Calculated properties

- diamond cubic Si (space group Fd-3m), Co on Si's site, charge 0, spin 1/2, about C3v symmetry, nucleus: Si with 4 Si at 2.34 to 2.36 Å, 3.91 Å from the atom with the most spin, mean of 3 alike: hybrid DFT (HSE06) (remark: not fully relaxed; may be spin-contaminated; the isotropic part lacks core polarization) ²⁹Si principal hyperfine coupling constant (smallest in magnitude) -15.9 MHz, median-magnitude eigenvalue of A(²⁹Si) -17.1 MHz, ²⁹Si A-tensor eigenvalue of greatest magnitude -25.7 MHz